Calculated properties

Formula, Case, Functional, Remark, "E_m (long-range, from the deepest site), q = +1 [eV]"
interstitial H in amorphous In-Ga-Sn-Zn oxide (In:Ga:Sn:Zn = 2:1:1:2), 145-atom sample no. 2, HISS, "a learned potential made the glass; the activation energy is too high, to judge by measurements on In-Ga-Zn oxides", 1.33